Within HSE06 on r²SCAN geometries, N_i at the 90° Si-core Shockley partial in silicon carbide (#216) (Burgers vector 1/6⟨112⟩, line along ⟨110⟩, glide plane (111), core structure: glide set, with the double-period reconstruction, one defect per 12.3 Å of line) (remark: not checked against measurements) is found to have an equilibrium charge state q at the dislocation core for E_F = E_VBM + E_g/2 of 1 e, a ground-state charge of the defect in bulk material away from the dislocation, E_F at the middle of the band gap of 1 e, a core-site defect level (+2/+1) above bulk E_v of 0.70 eV, a core-site defect level (+1/0) above bulk E_v of 1.92 eV, a core-site defect level (0/-1) above bulk E_v of 2.08 eV and a Fermi level above the bulk VBM at which the defect in the bulk changes between charge states +3 and +1 of 0.87 eV.
Within HSE06 on r²SCAN geometries, Te on As's site at the As core of the Frank partial of vacancy type in GaAs (F-43m) (Burgers vector 1/3⟨111⟩, line along ⟨110⟩, fault plane (111), lowest core structure found, one defect per 16.0 Å of line) (remark: not checked against measurements) is found to have an equilibrium charge state q at the dislocation core for E_F = E_VBM + E_g/2 of 1 e and a ground-state charge of the defect in bulk material away from the dislocation, E_F at the middle of the band gap of 1 e.